Ti₃Co₂Cu (#164) | DFT (PBEsol) | magnetic moment: 0.14 Bohr magnetons per atom
FePdSb₄ (#14), (010) face, 6.4 Å thick film | hybrid DFT (HSE06) (remark: doubtful: it includes the strain energy of another functional's geometry) | surface energy γ: 0.64 J m-2
TaAu₅ (#189), (101̄0) face, 12.8 Å thick film | DFT (r2SCAN) | density of states within about 0.2 eV of the Fermi energy: 0.565 states/eV per atom
MgMnAu₂ (#123), Ag(Mg) center, 1 out of 8 | DFT (PBEsol) | density of states within about 0.4 eV of the Fermi energy: 0.424 states/eV per atom | spin polarisation of the electronic states near the Fermi level: -29.71 % | net μ_spin per cell: 32.62 μ_B | largest on-site spin moment: 3.963 μ_B
In₄Ga₃Te₆Se (#2), Inᵢ⁰ center, 28-atom simulation cell | DFT (LDA) | density of states within about 0.4 eV of the Fermi energy: 0.426 states/eV per atom
PtZn₂Al (#194), Al(Zn)⁰ center, 32-atom host supercell, chemical potentials taken from the elemental phases | r2SCAN+SOC (remark: doubtful: it includes the strain energy of another functional's geometry) | defect formation enthalpy ΔHf: -0.55 eV
Cd₂ZnSeTe₂ (#36) | Stillinger-Weber (force field) (remark: without LO-TO splitting) | maximum zone-center phonon frequency (no LO-TO splitting): 307 cm⁻¹
Pd₈Te₇Cl (#164), two widely spaced dopants | DFT (LDA) (remark: doubtful: it includes the strain energy of another functional's geometry) | binding energy Eb of the defect pair (negative for attraction): 0.145 eV
Mg2Cd3SSe4 (R3m), (11-20) surface, 6.3 Å film | HISS | ionization potential (IP): 6.65 eV
Ti₆Ga₂C (#189), Nb(Ti) center (14-fold site), 1 out of 18 | DFT (LDA) | density of states within about 0.4 eV of the Fermi energy: 0.911 states/eV per atom
KAuSe (#63), (010) face, 12.2 Å thick film | optPBE-vdW | ionization potential (IP): 4.47 eV
Ba₃Pd₇Ag₂ (#12), Zn(Ag) center, 1 out of 6 | BLYP (remark: doubtful: it includes the strain energy of another functional's geometry) | substitutional energy: -0.63 eV
NbW₂Mo₄ (#107), (100) face, 6.3 Å thick film | DFT (r2SCAN) (remark: doubtful: the cells may differ in a second way, such as a distortion that only some of them made, so their differences needn't come from the stated change) | mean nearest-neighbour (NN) spacing: 2.542 Å | z_max − z_min of the slab's atomic positions: 5.011 Å | closest atom–atom distance: 2.473 Å
Sc5Al3N8 (P-4) | hybrid DFT (HSE06) | computed width of the largest electronic gap close to EF: 3.714 eV | computed HOMO-LUMO energy gap ΔEHL: 3.714 eV
In₂Ga₄Te₅Se (#8), ultrathin sheet, 1L | PET-OMAD-S+D3(BJ) (machine-learned potential) | cleavage energy Ecl: 0.50 J m-2
PbSnSSe (#10), V(Se)⁰ center, 32-atom host supercell, chemical potentials taken from the elemental phases | r2SCAN-L (remark: doubtful: it includes the strain energy of another functional's geometry) | defect formation enthalpy ΔHf: 1.54 eV
NbMo2CrC2 (P3m1), Ti substituting for Nb, 1 in 4 | DFT (r2SCAN) (remark: doubtful: the average over energy may be far from the value at the Fermi level itself, and can even change the other way) | density of states within about 0.4 eV of the Fermi energy: 0.544 states/eV per atom
Ca2RuRh3Si4 (P-4m2), neutral Ca vacancy, 30-atom cell | hybrid DFT (HSE06) | density of states within about 0.4 eV of the Fermi energy: 0.320 states/eV per atom
Bi₂OS₂ (#67), Sb(S) center (4-fold site), 1 out of 12 | HSE06+D3(BJ) (remark: doubtful: it includes the strain energy of another functional's geometry) | substitutional energy: 2.37 eV
KBiSSe (#160), (112̄0) face, 4.2 Å thick film | hybrid DFT (HSE06) | mean nearest-neighbour (NN) spacing: 2.698 Å | z_max − z_min of the slab's atomic positions: 2.325 Å | closest atom–atom distance: 2.513 Å
ScSbS₃ (#11), ultrathin sheet, 1L | DFT (LDA) | electron band mass: 0.60 m0
BaPtZn (#194), (112̄0) face, 4.4 Å thick film | PET-OMat-S (machine-learned potential) | surface energy γ: 0.51 J m-2
InAl₂As₂Sb (#6), Ga(In) center (next to 3 As and 1 Sb), 1 out of 4 | hybrid DFT (HSE06) | computed width of the largest electronic gap close to EF: 0.899 eV | computed HOMO-LUMO energy gap ΔEHL: 0.899 eV
Pd3Te8 (R-3), neutral Pd-on-Te antisite (4-fold site), 33-atom cell | DFT (LDA) | density of states within about 0.4 eV of the Fermi energy: 0.551 states/eV per atom